Computed values

Q: What does TPSS give for HfZrSc2O7 (Cmc21, no. 36) (remark: doubtful: it includes the strain energy of another functional's geometry)?
A: The ΔH_f is -3.33 eV atom⁻¹.

Task: estimate the PBE+U result for Zn8Rh3Gd3 (Immm, no. 71).
Answer: ΔH_f -0.46 eV atom⁻¹

Q: What does PBEsol give for MnCdSSe (R3m, no. 160) (remark: not the ground state)?
A: The ΔH_f is -0.40 eV atom⁻¹.

Q: What does PET-OMat-S (machine-learned potential) give for Mo5W3 (Cmm2, no. 35)?
A: The ΔH_f is 0.00 eV atom⁻¹.

Task: estimate the PBE result for Ag3Ti (Pm-3m, no. 221).
Answer: ΔH_f 0.19 eV atom⁻¹

Task: estimate the PBE result for SnRu2PbO6 (R3, no. 146) (remark: doubtful: it relaxed to a cell whose proportions differ from the given one's by over 8%).
Answer: ΔH_f -1.00 eV atom⁻¹

Q: What does PBE give for InGa2As3 (C2221)?
A: The ΔH_f is -0.31 eV atom⁻¹.

Q: What does PBE+U give for Eu3BaF4Cl4 (P4mm, no. 99)?
A: The ΔH_f is -3.57 eV atom⁻¹.

Task: estimate the LAK result for CoPtMo2 (P3m1, no. 156) (remark: doubtful: it includes the strain energy of another functional's geometry).
Answer: ΔH_f 0.16 eV atom⁻¹

Q: What does PBE give for InAl3O6 (R-3)?
A: The ΔH_f is -2.54 eV atom⁻¹.

Task: estimate the PBE result for TiWO4 (Cmmm, no. 65).
Answer: ΔH_f -2.42 eV atom⁻¹

Task: estimate the PBE result for SnMnAu2S4 (I-42m, no. 121) (remark: doubtful: it includes the strain energy of another functional's geometry).
Answer: ΔH_f -0.19 eV atom⁻¹

Task: estimate the PBE+U result for Li2Eu2Sn (Fdd2).
Answer: ΔH_f -0.33 eV atom⁻¹

Q: What does PBE+U give for MnCoV4O12 (C2)?
A: The ΔH_f is -2.23 eV atom⁻¹.

Q: What does PBEsol give for Al6NbW (P4/mmm, no. 123)?
A: The ΔH_f is -0.27 eV atom⁻¹.

Q: What does PBEsol give for zircon-type YAsO4 (I41/amd)?
A: The ΔH_f is -2.48 eV atom⁻¹.

Q: What does SevenNet-0 (machine-learned potential) give for GaAl3Sc2N6 (P4mm, no. 99)?
A: The ΔH_f is -1.21 eV atom⁻¹.

Task: estimate the PBEsol result for Ge3ZrSn2O9 (P-3m1, no. 164) (remark: doubtful: it includes the strain energy of another functional's geometry).
Answer: ΔH_f -1.57 eV atom⁻¹

Task: estimate the LDA+SOC result for D022 hafnium trialuminide (remark: doubtful: it includes the strain energy of another functional's geometry).
Answer: ΔH_f -0.40 eV atom⁻¹

Task: estimate the PBE result for ZnSnTe2 (R-3m, no. 166).
Answer: ΔH_f -0.21 eV atom⁻¹

Q: What does PBEsol give for Cu2ClI (R-3m, no. 166)?
A: The ΔH_f is -0.08 eV atom⁻¹.

Q: What does WC give for ScInO3 (R32, no. 155) (remark: doubtful: it includes the strain energy of another functional's geometry)?
A: The ΔH_f is -2.59 eV atom⁻¹.

Task: estimate the PBE result for NiRuSi2 (P4/mmm, no. 123).
Answer: ΔH_f -0.44 eV atom⁻¹

Task: estimate the PBEsol result for TiZr2HfO8 (P-4m2, no. 115) (remark: doubtful: it includes the strain energy of another functional's geometry).
Answer: ΔH_f -3.35 eV atom⁻¹